Computed values

| compound | system | method | remark | ZPE-uncorrected reaction energy (electronic energies only) [eV] | Gibbs reaction energy at 200 °C, all gases at 1 bar each [eV] | Gibbs reaction energy at 300 °C, all gases at 1 bar each [eV] | Gibbs reaction energy at 400 °C, all gases at 1 bar each [eV] |
|---|---|---|---|---|---|---|---|
| reaction 1/2 [CoCl2]2(g) + 3 SiH3CH3(g) → CoSi2(s) + SiCl2(g) + 3 H2(g) + 3 CH4(g) | - | rev-vdW-DF2 | this method missed its lab check, putting depositions too far uphill | -3.45 | -5.04 | -5.36 | -5.69 |
| reaction RuCp2(g) + 20 N2O(g) → Ru(s) + 10 CO2(g) + 5 H2(g) + 20 N2(g) | - | rev-vdW-DF2 | this method missed its lab check, putting depositions too far uphill | -46.17 | -57.38 | -59.37 | -61.40 |
| reaction TiCpCl3(g) + 4 Al(CH3)3(g) → Al3Ti(s) + AlCl3(g) + 17/5 CpH(g) + 103/10 H2(g) | - | rev-vdW-DF2 | this method missed its lab check, putting depositions too far uphill | 6.60 | 0.88 | 0.03 | -0.84 |
| reaction Ti(CH3)2Cp2(g) + 2 SiH2I2(g) → TiSi2(s) + 12/5 CpH(g) + 4/5 H2(g) + 4 HI(g) | - | RPBE//rev-vdW-DF2 | this method missed its lab check, putting depositions too far uphill | 3.16 | 0.20 | -0.34 | -0.87 |
| reaction Ir(MeCp)(cod)(g) + 14 HCOOH(g) → Ir(s) + 28 CO(g) + 47/2 H2(g) | cod: 1,5-cyclooctadiene | RPBE//rev-vdW-DF2 | this method missed its lab check, putting depositions too far uphill | 29.36 | -1.16 | -6.24 | -11.36 |
| reaction MoO2Br2(g) + 3 SiH3CH3(g) → MoSi2(s) + SiBr2(g) + 2 CO(g) + 15/2 H2(g) + CH3(g) | - | r²SCAN+rVV10//rev-vdW-DF2 | this method missed its lab check, putting depositions too far uphill | 6.39 | 1.20 | 0.30 | -0.60 |
| reaction AlI3(g) + 1/4 [CuCl]4(g) → Cu(s) + AlClI2(g) + 1/2 I2(g) | - | optB88-vdW//rev-vdW-DF2 | this method missed its lab check, putting depositions too far uphill | -0.19 | -0.31 | -0.33 | -0.36 |
| reaction Mo(N(CH3)2)4(g) + 2 CH3CH(CH3)OH(g) → Mo(s) + 2 CH3C(CH3)O(g) + 4 HN(CH3)2(g) | - | optB88-vdW//rev-vdW-DF2 | this method missed its lab check, putting depositions too far uphill | 0.07 | -2.43 | -2.92 | -3.41 |
| reaction 7 CoSi(s) + Co(iPr-dad)2(g) → 4 Co2Si(s) + Si3N4(s) + 8 C(s) + 8 CH4(g) | iPr-dad: 1,4-diisopropyl-1,4-diazabutadiene | optB88-vdW//rev-vdW-DF2 | this method missed its lab check, putting depositions too far uphill | -11.07 | -15.79 | -16.63 | -17.46 |
| reaction 2 Ni(CH2CHCH2)Cp(g) + 1/2 Si2Cl6(g) + 7/2 H2(g) → Ni2Si(s) + 2 CpH(g) + 2 CH3CHCH2(g) + 3 HCl(g) | - | rev-vdW-DF2 | this method missed its lab check, putting depositions too far uphill | -1.41 | -2.23 | -2.46 | -2.68 |
| reaction Co(acac)2(g) + H2(g) → Co(s) + 2 CH3CCH(g) + C2H4(g) + 2 CO(g) + 2 H2O(g) | acac: acetylacetonate | RPBE//rev-vdW-DF2 | this method missed its lab check, putting depositions too far uphill | 4.74 | 0.36 | -0.49 | -1.32 |
| reaction Ni(tmeda)Cl2(g) + Si3H8(g) → NiSi2(s) + tmeda(g) + SiCl2(g) + 4 H2(g) | tmeda: tetramethylethylenediamine | RPBE//rev-vdW-DF2 | this method missed its lab check, putting depositions too far uphill | -0.92 | -3.53 | -4.00 | -4.48 |
| the reaction 3 IrCp(CO)2(g) + 5/3 Si3H8(g) → Ir3Si5(s) + 3 CpH(g) + 6 CO(g) + 31/6 H2(g) | - | rev-vdW-DF2 | this method missed its lab check, putting depositions too far uphill | -2.56 | -8.27 | -9.36 | -10.45 |
| reaction 2 IrAl(s) + IrF6(g) → 2 AlF3(s) + 3 Ir(s) | - | rev-vdW-DF2 | this method missed its lab check, putting depositions too far uphill | -15.41 | -14.24 | -14.01 | -13.79 |
| the reaction 2 TaBr5(g) + 11 Al(CH3)3(g) → Ta2Al(s) + 10 Al(CH3)2Br(g) + 13 CH3(g) | - | optB88-vdW//rev-vdW-DF2 | this method missed its lab check, putting depositions too far uphill | 18.58 | 10.68 | 9.25 | 7.84 |
| reaction Nb(N(CH3)2)5(g) + 2 SiHCl3(g) → NbSi2(s) + 5 CH3NCH2(g) + 1/2 H2(g) + 6 HCl(g) | - | RPBE//rev-vdW-DF2 | this method missed its lab check, putting depositions too far uphill | 7.42 | 0.50 | -0.75 | -2.01 |
| reaction 13 Al(CH3CH(CH2)CH3)3(g) + 3 TiBr4(g) → Ti3Al(s) + 12 Al(CH3CH(CH2)CH3)2Br(g) + 15/2 CH3CH(CH3)CH3(g) + 15/2 CH3C(CH2)CH3(g) | - | r²SCAN+rVV10//rev-vdW-DF2 | this method missed its lab check, putting depositions too far uphill | -0.55 | -9.53 | -11.32 | -13.08 |
| reaction 25/8 IrSi(s) + IrCl(CO)3(g) → 11/8 Ir3Si(s) + 3/2 SiO2(s) + 3 C(s) + 1/4 SiCl4(g) | - | RPBE//rev-vdW-DF2 | this method missed its lab check, putting depositions too far uphill | -5.47 | -4.04 | -3.76 | -3.48 |
| the reaction TiBr4(g) + Si3H8(g) → TiSi(s) + 2 SiBr2(g) + 4 H2(g) | - | rev-vdW-DF2 | this method missed its lab check, putting depositions too far uphill | 2.53 | 0.08 | -0.37 | -0.83 |
| the reaction 13/6 TaSi2(s) + Ta(CH3O)5(g) → 5/2 SiO2(s) + 11/6 SiC(s) + 19/6 TaC(s) + 15/2 H2(g) | - | RPBE//rev-vdW-DF2 | this method missed its lab check, putting depositions too far uphill | -5.95 | -10.22 | -10.77 | -11.34 |
| reaction Rh(acac)3(g) + 12 O2(g) → Rh(s) + 15 CO2(g) + 21/2 H2(g) | acac: acetylacetonate | RPBE//rev-vdW-DF2 | this method missed its lab check, putting depositions too far uphill | -46.03 | -55.05 | -56.55 | -58.09 |
| reaction W((CH3)3CN)2(N(CH3)2)2(g) + 2 SiH3CH3(g) → WSi2(s) + 2 CH3C(CH2)CH3(g) + 2 CH3NCH2(g) + 2 HCN(g) + 7 H2(g) | - | rev-vdW-DF2 | this method missed its lab check, putting depositions too far uphill | 7.27 | -0.41 | -1.74 | -3.09 |
| reaction Ru(tmm)(CO)3(g) + 1/3 Si3H8(g) → RuSi(s) + 2 C2H4(g) + 3 CO(g) + 1/3 H2(g) | tmm: trimethylenemethane | optB88-vdW//rev-vdW-DF2 | this method missed its lab check, putting depositions too far uphill | 1.37 | -1.49 | -2.06 | -2.62 |
| reaction Ru(Me-amd)2(CO)2(g) + 6 Al(CH3CH(CH2)CH3)3(g) → RuAl6(s) + 6 CH3CH(CH3)CH3(g) + 25/2 CH3C(CH2)CH3(g) + 2 CH3CHNCH3(g) + 2 CO(g) + 2 NH3(g) | Me-amd: N,N'-dimethylacetamidinate | optB88-vdW//rev-vdW-DF2 | this method missed its lab check, putting depositions too far uphill | 3.86 | -9.76 | -12.39 | -15.00 |